{"compound": "oxygen interstitial defect in a-In-Ga-O, In/Ga = 1/1", "system": "site with a peroxo group for q = 0, binding Ga (1.90 Å) and In (2.43 Å) through one O, and two In (2.12, 2.14 Å) through the other", "method": "DFT (r2SCAN)", "remark": "a learned potential made the glass; not checked against measurements, and a related check on crystals missed; one site in one model", "E(0/2−) - E_VBM [eV]": 0.92}
{"compound": "amorphous InGaZnO4 (cooled at 3 K/ps)", "system": "O atom (bonded to 1 In and 2 Ga; to 1 In, 2 Ga and 1 Zn without the defect; 2.57 Å from the defect) at an O vacancy holding one H (charge -1; as H on metal; the missing O was bonded to 2 Ga and 2 Zn; nearest metals Zn at 1.3 Å, Zn at 1.6 Å, Ga at 2.3 Å, In at 2.8 Å and Ga at 3.2 Å)", "method": "DFT (r2SCAN)", "remark": "not checked against measurements; a learned potential made the glass; it may ionize in a larger cell; metals trap two of the electrons, and in HSE06 such forms are almost never as stable as charge +1; without the cell's charged background, about 0.2 eV higher per unit of positive charge; with the core hole its sign may differ", "O 1s BE shift (initial state only) vs. mean O BE of the defect-free film [eV]": -0.17, "ΔE_B(O 1s, initial state) with respect to the same site in the defect-free cell [eV]": -0.18}
{"compound": "N2H4* → 2 NH2* on Cp-precovered Mo(110) (2.3 Cp/nm²)", "system": "1.75 nm² surface supercell", "method": "harmonic transition-state theory on rev-vdW-DF2", "remark": "this method missed its lab check on clean surfaces' barriers; any barrier to entering the layer is left out", "common logarithm of the reaction probability per surface collision from the gas phase at 300 °C, layer blocking not included": 0.0}
{"compound": "Q³ α-cristobalite SiO2(101) surface (4.9 SiOH nm⁻²)", "system": "band of the antisymmetric N-C stretch of CH3 bonded to N (mixed with the rock of CH3 bonded to N; skeletal bend at HfH bonded to five C, N and O; one mode per cell) at the reacting site after the step O-Hf(C5H5)(NMe2)2* → O-HfH(C5H5)(NMe2)* + MeN=CH2 (earlier: HfCp(NMe2)3 binds at O-H and loses NMe2 as HNMe2), 1.6 nm² supercell", "method": "rev-vdW-DF2", "remark": "such values missed their lab check in r2SCAN+rVV10; the product may have lower forms", "harmonic wavenumber [1/cm]": 1151}
{"compound": "clean Rh(111)", "system": "N atom (bonded to N, and to Rh of the surface) of intact adsorbed N2, surface coverage 1.01 nm⁻²", "method": "r2SCAN+rVV10", "nitrogen–nitrogen bond length [Å]": 1.11, "N(adsorbate)-Rh(surface) bond distance [Å]": 1.92, "vertical position with respect to the top non-H surface atom prior to adsorption [Å]": 2.1}
{"compound": "gaseous Be(OH)2⁺", "system": "doublet, cation of: dihydroxoberyllium", "method": "ωB97X-D3(BJ)", "shortest Be–O bond length (central atom to ligand) [Å]": 1.357, "largest Be–O separation between centre and ligand [Å]": 1.581, "bond angle ∠(O–Be–O) [deg]": 176}
{"compound": "AgSbTe2", "space_group": "R-3m", "system": "r2SCAN structure", "method": "LAK + Boltzmann transport with a constant mean free path", "remark": "not checked against measurements; without dispersion, so weakly bound layers or chains may lie too far apart; the lattice has imaginary phonons at 295 K in one or more functionals", "transverse Lorentz-force magnetoresistance Δρ/ρ (mean over three axes, B × MFP = 100 T nm) [%]": 3.9, "transverse Lorentz-force magnetoresistance Δρ/ρ (mean over three axes, B × MFP = 1000 T nm) [%]": 200, "longitudinal orbital magnetoresistance Δρ/ρ at Bℓ = 100 T nm, averaged over three axes [%]": 1.8, "longitudinal orbital magnetoresistance Δρ/ρ at Bℓ = 1000 T nm, averaged over three axes [%]": 41}
{"compound": "non-crystalline In–Ga–Zn oxide with [In]:[Ga]:[Zn] = 2:1:2", "system": "H atom (of a hydroxyl; nearest O at 0.982 and 1.82 Å; its O has Zn at 2.11 Å (which has 4 O), In at 2.28 Å (5 O), In at 2.48 Å (5 O)) at interstitial H (charge +1; as a hydroxyl; nearest metals In at 2.5 Å, Zn at 2.7 Å, In at 2.8 Å, Ga at 2.9 Å and In at 3.1 Å)", "method": "HSE06 on r2SCAN geometries", "remark": "such values missed their lab check, which had only other elements; a learned potential made the glass", "C_Q(²H) [MHz]": 0.247, "asymmetry parameter of the nuclear quadrupole interaction": 0.05}
{"compound": "aqueous [TaBr(OH)4(H2O)] complex", "system": "octahedral structure, 2S + 1 = 1", "method": "ωB97M-V/SMD//B3LYP-D4 with 12 explicit outer waters", "Σq_IAO(outer H2O) [e]": 0.26}
{"compound": "free-standing ZrO2 slab (parent phase: polar orthorhombic Pca21, orientation: (001), cation layers: 6)", "system": "polar c axis, 1×2 supercell, 2 OH⁻ adsorbed on the positive surface and as many H⁺ on the negative surface per 53 Å² cell", "method": "PBEsol on r2SCAN+rVV10 geometries", "remark": "not checked against measurements; rough, as the bare film leaves this phase", "H2O adsorption energy per pair of charges placed on the faces, relative to the clean slab (negative if exothermic) [eV]": -1.609}
{"compound": "MFM capacitor at V = 0 (film: Pca21 Hf0.5Zr0.5O2 (001), both electrodes: TiN (111) with Ti termination)", "system": "8 cation planes thick, ordered alloy, rock-salt TiN strained to fit the film, abrupt single-domain model, polarization counted from cubic fluorite, with Ti in place of all the outermost cations at its top interface, polarized toward the top interface", "method": "RPBE on r2SCAN+rVV10 geometries", "remark": "not checked against measurements; sensitive to spin; the film became distorted at an interface", "out-of-plane electric field in the film (negative when opposite to the polarization) [MV/cm]": -1.3}
{"compound": "TiClBr3⁻(g) → TiClBr2⁻(g) + Br(g)", "method": "ωB97M-V//ωB97X-D3(BJ)", "remark": "not checked against measurements; unsure, as CCSD(T) disagrees", "0 K dissociation energy [eV]": 3.72}
{"compound": "clean Si(001)-(2×1) surface", "system": "reaction SiH4(g) → SiH3* + H* (dissociative adsorption) at neighbouring atoms of two dimers in one row (bare Ge and bare Ge), surface cell area 2.36 nm²", "method": "transition-state theory on r2SCAN+rVV10", "remark": "this method missed its lab check on barriers; a state with two lone dangling bonds may have a lower, spin-polarized form", "log10 of the rate constant in s⁻¹ from the adsorbed state at 800 °C": 9.7}
{"compound": "interstitial H near the interface of amorphous ZrO2 on amorphous SiO2", "system": "1.3 Å into the amorphous SiO2 from interface 1, bonded to 1 O at charge +1, bonded to 1 Si at charge -1, Fermi level at the VBM of amorphous ZrO2, against H2 molecules", "method": "hybrid DFT (HSE06)", "remark": "one site in one model; its depth differs with its charge; not checked against measurements", "E^f (q = -1) [eV]": 4.12}
{"compound": "Y/Ta co-substituted Pca2₁ Hf0.5Zr0.5O2 (Y on 6.25% of cation sites, Ta on 6.25% of cation sites)", "system": "(001) film, in-plane biaxial strain 0%, a single quasi-random Hf14Zr14Y2Ta2O64 configuration", "method": "r2SCAN+rVV10", "density (ρ) [g/cm3]": 8.231, "effective polar phonon wavenumber [1/cm]": 304}
{"compound": "free-standing HfO2 slab (parent phase: polar orthorhombic Pca21, orientation: (011), cation layers: 8)", "system": "polar c direction, ε_∥ = -3% (biaxial), both faces bare", "method": "r2SCAN+rVV10", "remark": "not checked against measurements; it may have no barrier to the lower form; only metastable", "effective coordination number (ECN) in cation layer 1, counting from the positively polarised face": 4.7, "effective coordination number (ECN) in cation layer 2, counting from the positively polarised face": 5.9, "effective coordination number (ECN) in cation layer 3, counting from the positively polarised face": 6.2, "effective coordination number (ECN) in cation layer 4, counting from the positively polarised face": 6.6, "effective coordination number (ECN) in cation layer 5, counting from the positively polarised face": 6.6, "effective coordination number (ECN) in cation layer 6, counting from the positively polarised face": 6.7}